Simulation summary

* Ge(100)-(2×1), with one H on each dimer atom, reaction Ge-H* + SiH2Cl2 → Ge-SiH2Cl* + HCl (ligand exchange on a hydrogen-ended surface), 1.28 nm² cell: transition-state theory on RPBE//r2SCAN+rVV10 (remark: not checked against measurements) log10 of the rate of crossing the barrier in s⁻¹ (from the gas at 1 Torr, per free site, 100 °C) -26.6, log10 of the rate of crossing the barrier in s⁻¹ (from the gas at 1 Torr, per free site, 200 °C) -20.5, log10 of the rate of crossing the barrier in s⁻¹ (from the gas at 1 Torr, per free site, 300 °C) -16.5, log10 of the rate of crossing the barrier in s⁻¹ (from the gas at 1 Torr, per free site, 400 °C) -13.7
* α-cristobalite SiO2(101) surface with 4.9 single silanol groups/nm², reaction O-WF5* + AcOH → O-WF4(OAc)* + HF (co-reactant's ligand exchange; following O-H* + WF6 → O-WF5* + HF; the grafted W is bonded to one O of the surface), cell area 1.63 nm²: transition-state theory on HSE06-D3(BJ)//r2SCAN+rVV10 (remark: r2SCAN+rVV10 missed its lab check on barriers; a lower path may exist) log10 of the rate of crossing the barrier in s⁻¹ (from the gas at 1 Torr, per free site, 100 °C) -3.6, log10 of the rate of crossing the barrier in s⁻¹ (from the gas at 1 Torr, per free site, 200 °C) -3.0, log10 of the rate of crossing the barrier in s⁻¹ (from the gas at 1 Torr, per free site, 300 °C) -2.6, log10 of the rate of crossing the barrier in s⁻¹ (from the gas at 1 Torr, per free site, 400 °C) -2.3, log10 of the rate constant of crossing the barrier in s⁻¹ (from the adsorbed state, 100 °C) -3.6, log10 of the rate constant of crossing the barrier in s⁻¹ (from the adsorbed state, 200 °C) -0.5